We ran PBEsol on a (001)-oriented surface of monoclinic MgFeF4 (C2/c, No. 15) (5.3 Å slab) and found that its surface energy is 0.6 J/m2.